We ran PBEsol on HSE06 geometries on a defect pair of a C substitutional on O and an interstitial K atom in α-quartz SiO2 in P3221, trigonal (charge 0, spin 1/2, about C1 symmetry, nucleus: Si with 3 O at 1.60 to 1.64 Å and 1 C at 1.84 Å, 1.84 Å from the atom with the most spin) (remark: the isotropic part lacks core polarization) and found that its ²⁹Si isotropic hyperfine coupling constant is 37.1 MHz and its anisotropic ²⁹Si hyperfine constant b (A∥ = a + 2b) is -1.13 MHz.
When a Ga atom (bonded to 4 O; 3.26 Å from the defect) at an O vacancy holding one H (charge -1; as H on metal; the missing O was bonded to 1 In, 2 Ga and 1 Zn; nearest metals Zn at 1.9 Å, Ga at 1.9 Å, In at 2.5 Å, Ga at 2.9 Å and Ga at 3.1 Å) in amorphous InGaZnO4 is calculated with HSE06 on r2SCAN geometries (remark: such values missed their lab check; a learned potential made the glass; it may ionize in a larger cell; metals trap two of the electrons, and in HSE06 such forms are almost never as stable as charge +1; includes a lasting rearrangement of the glass; the sign means little, as η is near 1), the ⁷¹Ga quadrupolar coupling constant C_Q is -8.5 MHz.
When WCl5 on Si-terminated tetragonal WSi2(112) with 6.4 preadsorbed Cl atoms per nm² (surface cell area 1.24 nm²) is calculated with r2SCAN+rVV10//rev-vdW-DF2 (remark: the same calculation in rev-vdW-DF2 missed its lab check on clean surfaces; the surface itself rearranges; the layer has a lower arrangement that the search missed; may include a further rebuilding of the surface), the chemisorption or physisorption energy (negative if bound) is -0.67 eV.
We ran DD-PBE0 on HSE06 geometries on a defect pair of a Li substitutional on Ga and a vacancy on the N sublattice in GaN (charge 0, spin 1/2, about Cs symmetry, nucleus: Ga with 4 N at 1.93 to 1.99 Å, 5.27 Å from the atom with the most spin, mean of 2 alike) (remark: this charge is never the stable one; rough, as it's sensitive to the k-mesh; the isotropic part lacks core polarization) and found that its gallium-69 contact hyperfine constant is 26.7 MHz and its ⁶⁹Ga anisotropic hyperfine parameter b (A∥ = a + 2b) is 1.87 MHz.
We ran rev-vdW-DF2 on an ordered monolayer of the thiol C11H24OS (R-SH → RS* + ½ H2, R = 11-hydroxyundecyl) on unmodified rhodium (111) (remark: not checked against measurements; a small difference, which magnifies errors) and found that its grafting energy per additional molecule between grafting densities of 4.02 and 4.60 nm⁻² (negative = favourable) is -2.4 eV and its grafting energy per additional molecule between grafting densities of 4.60 and 5.36 nm⁻² (negative = favourable) is -1.7 eV.
When a Ge atom (bonded to 4 Si at 2.38 to 2.40 Å; 3.9 Å from the defect's centre; 0.7 Å into the Si0.5Ge0.5 from the interface) at a Si vacancy (charge 0; 2.0 Å into the Si from the interface) in a stack of Si0.5Ge0.5 biaxially strained to match the underlying Si(001) substrate is calculated with r2SCAN ΔSCF on HSE06 geometries (remark: atoms' shifts narrowly missed their lab check; one small model of the interface), the Ge 2p BE shift vs. the same atom without the defect is -0.12 eV.
We ran r2SCAN+rVV10 on rescaled r2SCAN geometries on interstitial B diffusion in Ta4N5 in I4/m, tetragonal (remark: not checked against measurements; the barrier for three-dimensional diffusion is at rougher settings; one hop wasn't confirmed by a DFT saddle, so a barrier may be higher; a lower path may have been missed) and found that its 3D migration energy barrier Em without zero-point correction is 3.61 eV and its 3D diffusion barrier with r2SCAN zero-point correction is 3.58 eV.
We ran ωB97X-D3(BJ) on gaseous TaCl3(OiPr)2 (name: trichlorodiisopropoxotantalum) and found that its zero point energy (ZPE) is 5.498 eV.
We ran r2SCAN+rVV10 on the reaction O-H* + MgCp2 → O-Mg(C5H5)* + CpH (first ligand exchange) on hydroxylated monoclinic HfO2(-111) with 2.3 terminal OH, 2.3 bridging OH and 2.3 H2O per nm² (1.31 nm² surface cell) and found that its zero-point vibrational energy (ZPVE) correction to the TS energy, relative to the separated reactants is -0.14 eV and its ΔE_ZPE of the overall reaction, from separated reactants to separated products is -0.05 eV.
When Ir(cod)Cp adsorbed on Ir(111) precovered with 5.6 CO per nm² (1.61 nm² cell, cod: 1,5-cyclooctadiene) is calculated with rev-vdW-DF2 (remark: this method missed its lab check on clean surfaces), the formation energy (against Ir(cod)Cp(g)) is -1.13 eV and the shift in adsorption energy vs. the clean surface (positive if weaker) is 0.09 eV.
We ran one-shot HSE06 on r2SCAN+rVV10 orbitals and geometries on a freestanding (111)-oriented cubic fluorite CeO2 (Fm-3m) film 5 cation layers thick (3 HCl adsorbed on each surface per 51 Å² cell) (remark: not checked against measurements; sensitive to the arrangement of H; the k-mesh can miss a band edge) and found that its mean IE of the two faces is 8.32 eV.
When a Mo substitutional on Al in rhombohedral perovskite LaAlO3 is calculated with r2SCAN with HSE06 band edges, the highest stable defect charge state is 3 e and the q_min (lowest stable charge state) is -1 e.